First-principles data

With r2SCAN molecular dynamics, we obtain for the recoil ejection of Mg from the surface of initially bare MgO(100) surface with O replaced by 2 Cl (0.7 per nm²) (out-of-plane outward kick to Mg, recoil energy 12.66 eV, surface bonds 4 Mg-O and 1 Mg-Cl, 2.45 Å below the highest atom, 1.41 nm² cell, T 0 K, one MD run) a vertical rise Δz of Mg at 52.71 fs of 3.54 Å, a vertical rise Δz of Mg at 67.03 fs of 4.07 Å and a vertical rise Δz of Mg at 80.79 fs of 4.51 Å.